Calculations on double perovskite Sr2MgOsO6 with r²SCAN yield a ρ of 6.61 g/cm³, an E$_{hull}$ (compound itself excluded from the hull) of -49 meV atom⁻¹, an atomisation energy per atom of 5.52 eV per atom and a density of states at the Fermi level of 0.34 per eV per atom. With r²SCAN, we obtain for the (10$\bar{1}$4) facet of MgTiB$_{2}$O$_{6}$ [No. 148] a surface energy γ of 0.9 J m-2. With r²SCAN, we obtain for AgNiCoPdO4 [P2/m] a maximum on-site magnetic moment of 0.99 μ_B, a magnetic polarization J of 0.00 T, an abs(P(E$_{F}$)) of 0.00 % and an energy gain of the FM state over the most stable alternative spin configuration of -6 meV per magnetic atom. Calculations on the (01$\bar{1}$2) facet of kagome Sn$_{2}$Fe$_{3}$ with r²SCAN (remark: perhaps lowered by a distortion) yield a surface energy γ of 1.1 J m-2. Calculations on the (110) surface of KSbSeS [Cc] with r²SCAN+rVV10 yield a surface energy γ of 0.2 J m-2. With r²SCAN, we obtain for AlCu$_{3}$GeS$_{5}$ [No. 9] an average volume per atom of 18 A^3/atom. Calculations on Re$_{6}$Sr$_{4}$O$_{19}$ [No. 197] with a learned potential, Reuss's bound at 300 K, on a structure that the potential relaxed and DFT didn't yield a bulk modulus in the Reuss approximation at 300 K computed with a machine-learned force field of 125.5 GPa. Calculations on the cesium lanthanum indium iodide CsLaIn4I8 [P1, no. 1] with r²SCAN yield a high-frequency dielectric constant ε$_{∞}$ (r2SCAN) of 5.60. Calculations on Rb$_{2}$Fr$_{2}$Se [No. 166] with HSE06, intrinsic part, bands filled at 300 K yield a HSE06 SHC of 26 ħ/e S/cm and a HSE06 intrinsic SHC for a spin current polarized along its flow direction of 7 ħ/e S/cm. With r²SCAN, we obtain for HfInN$_{2}$ [No. 166] an average volume per atom of 15 A^3/atom. With r²SCAN, we obtain for CdSr$_{4}$Si$_{7}$ [No. 42] a net spin moment of 0.0 μB/atom. Calculations on DyHS [No. 187] with r²SCAN+rVV10 yield a rigidity modulus of 80 GPa and an elastic modulus (E) of 191 GPa. With HSE, we obtain for UBiCsO$_{6}$ [No. 74] an average volume per atom of 18 A^3/atom. Calculations on CuBF$_{5}$ [No. 85] with r²SCAN+U+rVV10 yield an average volume per atom of 11 A^3/atom. Calculations on GeTe$_{2}$Se$_{2}$S$_{6}$O$_{18}$F$_{6}$ [No. 2] with HSE06+D3 yield a heat of formation of -1.3 eV per atom. Calculations on the (111) surface of Fe7Ni8Ga [I4/mmm] with r²SCAN yield a surface energy γ of 2.1 J m-2.